- Ag$_{11}$Cd$_{10}$Rb$_3$ (No. 174): r2SCAN+rVV10 formation energy 0.0 eV/atom
- AsPd$_5$ (No. 12): r2SCAN meta-GGA formation energy -0.3 eV/atom